{"compound": "ordered Hf0.25Ti0.75O2", "space_group": "Immm, #71", "method": "BLYP", "mean electron effective mass [electron masses]": 1.05}
{"compound": "Ba2CaB2O6", "space_group": "R-3m, #166", "method": "TPSS", "mean electron effective mass [electron masses]": 0.50}
{"compound": "orthorhombic KCNS", "method": "DFT-LDA", "mean electron effective mass [electron masses]": 0.79}
{"compound": "Pb2H7NS", "space_group": "Cc, #9", "method": "rVV10", "mean electron effective mass [electron masses]": 0.34}
{"compound": "BeCd3S4 (beryllium cadmium sulfide)", "space_group": "I-42m, #121", "system": "ε_[110] = +1%, uniaxial", "method": "AM05", "mean electron effective mass [electron masses]": 0.18}
{"compound": "strontium lanthanum gallate", "space_group": "I4mm, #107", "system": "fixed SrLaAlO4 cell", "method": "TASK", "mean electron effective mass [electron masses]": 0.71}
{"compound": "LaHfNO2", "space_group": "Pmma", "system": "at 7.5 GPa", "method": "r2SCAN+rVV10", "mean electron effective mass [electron masses]": 0.52}
{"compound": "cubic double perovskite barium yttrium niobate", "system": "+1.6% equibiaxial strain in (001)", "method": "r²SCAN", "remark": "doubtful", "mean electron effective mass [electron masses]": 0.74}